Calculated properties

## wurtzite GaAs (P63mc), Ge substituting for Ga, 1 in 24
DFT-PBE results
theoretical widest gap near the Fermi level: 0.609 eV
theoretical gap between filled and empty levels: 0.000 eV
observed: undoped GaAs (F-43m): band gap = 1.42 eV (300 K, bulk)

## monoclinic HfZr3NbN5 (No. 8), neutral nitrogen vacancy defect (Vac_N) (next to 1 Hf and 5 Zr), relative to the pure elements, supercell of 30 atoms
LAK results
remark: doubtful: it includes the strain energy of another functional's geometry
defect formation energy: 3.7 eV

## YRu3B2 (P6/mmm), C substituting for B, 8.33% C
rev-vdW-DF2 results
density of states within about 0.4 eV of the Fermi level: 0.658 states/eV per atom

## CoNi3Si8 (Pmmm), neutral Co-on-Ni antisite (site 1 of 2), 24-atom cell
DFT-PBEsol results
mean outward shift of the defect site's first shell of neighbours: -0.021 Å
largest shift of a host atom: 0.025 Å